First-principles data

r2SCAN+rVV10 predicts that Li$_{2}$Ca$_{3}$Cl$_{8}$ (space group Cmce) has a volume of 25.2 Å^3/atom.

r2SCAN+rVV10 predicts that Rb$_{2}$SiTe$_{3}$ (space group P-1) has a volume of 40.0 Å^3/atom.

r2SCAN gives Y$_{3}$RuIn$_{3}$Sn$_{2}$ (space group P-62m) a volume of 24.3 Å^3/atom.

r2SCAN+U gives HgNiOsO$_{6}$ (space group P312) a volume of 12.1 Å^3/atom.

r2SCAN gives LaAu$_{2}$Zn (space group Cmcm) a volume of 22.1 Å^3/atom.

r2SCAN predicts that Ti2CoNi (space group Amm2) has a volume of 13.3 Å^3/atom.

r2SCAN+rVV10 predicts that TiNbTe$_{4}$ (space group P2/m) has a volume of 27.2 Å^3/atom.

r2SCAN gives Pd$_{5}$Au$_{4}$Zn (space group P4/mmm) a volume of 15.7 Å^3/atom.

r2SCAN gives Sr$_{2}$PdPt (space group Fm-3m) a volume of 24.8 Å^3/atom.

r2SCAN predicts that Sr$_{2}$CaAg$_{9}$ (space group R-3m) has a volume of 22.3 Å^3/atom.

r2SCAN gives Ba$_{2}$Zn$_{3}$In (space group Fmmm) a volume of 30.4 Å^3/atom.

r2SCAN gives Mg$_{2}$TaPd$_{9}$ (space group P4/mmm) a volume of 15.2 Å^3/atom.

r2SCAN gives K$_{2}$GaNpO$_{6}$ (space group Fm-3m) a volume of 13.1 Å^3/atom.

r2SCAN gives CoNi$_{2}$ (space group Pnma) a volume of 10.6 Å^3/atom.

r2SCAN predicts that Ag$_{2}$Au$_{6}$Sb (space group Cmmm) has a volume of 18.8 Å^3/atom.

r2SCAN gives PdBaSbO₆ (space group P312) a volume of 15.5 Å^3/atom.

r2SCAN predicts that ZrMn$_{6}$Ga$_{6}$ (space group Imm2) has a volume of 15.1 Å^3/atom.

r2SCAN predicts that LaCo4 (space group I4/mmm) has a volume of 16.0 Å^3/atom.

r2SCAN+rVV10 gives C$_{10}$H$_{17}$N$_{3}$PbS$_{2}$ (space group P-1) a volume of 9.7 Å^3/atom.

r2SCAN gives CaCu3Sn2 (space group C2/m) a volume of 20.0 Å^3/atom.

r2SCAN predicts that SrPtAsO6 (space group P312) has a volume of 13.4 Å^3/atom.

r2SCAN gives strontium tantalum oxynitride (space group Ama2) a volume of 13.1 Å^3/atom.

r2SCAN+rVV10 gives BaCaTe2 (space group R3m) a volume of 37.2 Å^3/atom.

r2SCAN+rVV10 predicts that ZnIn2Bi (space group R3m) has a volume of 26.0 Å^3/atom.